DFT results

At the r²SCAN on r²SCAN+rVV10 geometries level, one NO molecule in amorphous silicon oxycarbide with 9% C and no H (modelled as Si42C10O64) (at one cell's bottleneck, in a ring of 6 Si, 1 C and 5 O atoms, centred 1.6 Å from the nearest atom of the undisturbed glass, closest contact O to O 2.27 Å) (remark: not checked against measurements; the glass is a bond-switching model; the search can miss sites where the gas takes an electron or reacts) shows a permeation barrier (highest point on the lowest-barrier path through the glass, relative to the free gas) of 2.36 eV and a migration barrier from the lowest-energy site to the highest saddle point on the most favorable path through the glass of 2.49 eV.